According to PBE, a (111) film of W (about 7 Å thick) has a theoretical band gap of 0.00 eV. According to WC, TiVGeSi3 (C2, no. 5) (remark: doubtful: it includes the strain energy of another functional's geometry) has an energy of formation of -0.51 eV per atom. According to PBEsol, a (11-20)-oriented Sr2OS surface (R-3m, no. 166) (t_film = 5.9 Å) has an ionization potential of 3.88 eV. According to MACE-MPA-0 (machine-learned potential), CoAuGeSi (Pmn21) (remark: without LO-TO splitting) has a top optical phonon of 338 cm⁻¹. According to SevenNet-l3i5 (machine-learned potential), F incorporated on the O sublattice (site 1 of 3) in Ta2O5 (Cmmm, no. 65) (sublattice concentration 1/20) has a substitution energy of -0.55 eV. According to PBE, Pb2HfTiO6 (Amm2) has a theoretical widest gap near the Fermi level of 2.801 eV and a theoretical gap between filled and empty levels of 2.801 eV. At the PBEsol level, Zr incorporated on the Ta sublattice in TiTaNb2N4 (P3m1, no. 156) (sublattice concentration 1/4) shows a substitution energy of -0.90 eV. At the LDA level, a (001)-oriented Ti2NbN3 surface (I4/mmm, no. 139) (t_film = 19.2 Å) shows a density of states within about 0.2 eV of the Fermi level of 0.429 states/eV per atom. According to HSE06@PBE, a (0001)-oriented alpha-quartz-type CO2 surface (t_film = 6.1 Å) has a theoretical smallest direct gap of 7.474 eV. According to PBEsol, the (100) surface of rutile HfO2 (P42/mnm) (9.7 Å film) (remark: doubtful: it includes the strain energy of another functional's geometry) has a surface energy of 1.38 J/m². At the PBE level, Br incorporated on the S sublattice in LiGaS2 (P-3m1, no. 164) (sublattice concentration 1/18) shows a substitution energy of 0.22 eV. According to PBE+D3(BJ), W2S3Se (Pm, no. 6) has a lattice constant a of 5.516 Å, a lattice constant b of 3.189 Å, a lattice constant c of 12.40 Å, a density of 8.347 g/cm³, a mean distance to the nearest neighbour of 2.427 Å and a β of the conventional cell of 97.98 °. According to PBE, ReWMoO9 (P2/m) has a volume of 15.2 Å³ per atom. According to LDA, a neutral Pd vacancy in PtPdSi (P31m) (27-atom cell) has a density of states within about 0.4 eV of the Fermi level of 0.220 states/eV per atom. According to r2SCAN, a sheet of TiS2 (P-3m1) (3 layers) has a work function of 5.92 eV. At the TPSS level, Mn incorporated on the Cu sublattice in TaNbCo3Cu3 (P-6m2, no. 187) (doped with 16.7% manganese) shows a density of states within about 0.4 eV of the Fermi level of 0.678 states/eV per atom. At the r2SCAN level, Zr incorporated on the Nb sublattice (site 4 of 4) in Ta2Nb4AsP5 (Imm2, no. 44) (doped with 12.5% zirconium) (remark: doubtful) shows a net spin moment of the cell of 0.001 μB and a largest spin moment on one atom of 0.000 μB. According to r2SCAN, a neutral Si-on-Ge antisite defect (6-fold site) in SnGe4SiN8 (C2/m, no. 12) (28 atoms per supercell) has a mean outward shift of the defect site's first shell of neighbours of -0.062 Å and a largest shift of a host atom of 0.072 Å. At the WC level, a (110)-oriented TiNbC2 surface (P4/mmm, no. 123) (t_film = 4.4 Å) shows a work function of 3.54 eV. At the LDA level, a neutral vacancy on the Se sublattice (site 1 of 2) in 3R-MoSe2 (R3m, no. 160) (36-atom simulation cell, Se-rich chemical potentials) (remark: doubtful: it includes the strain energy of another functional's geometry) shows a defect formation energy of 3.33 eV. At the PBEsol level, Bi incorporated on the Ge sublattice in SiGe (P-6m2, no. 187) (+0.8% biaxial strain in the (0001) plane, 1/18 doping) shows a substitution energy of 1.33 eV. At the PET-MAD-S 1.6 (machine-learned potential) level, Na3Li3Cl4Br2 (C2/m, no. 12) shows an energy of formation of -2.00 eV per atom. According to PET-MAD-S 1.6 (machine-learned potential), a neutral Al-on-Ga antisite defect in In2Ga2Al3P7 (I-4m2, no. 119) (28-atom supercell, referenced to the pure elements) has a defect formation energy of -0.43 eV. At the PBE level, a (110)-oriented InGaN2 surface (I-42d, no. 122) (t_film = 5.1 Å) shows a mean distance to the nearest neighbour of 1.953 Å, a distance between the film's outermost nuclei of 3.735 Å and a shortest distance between two atoms of 1.867 Å.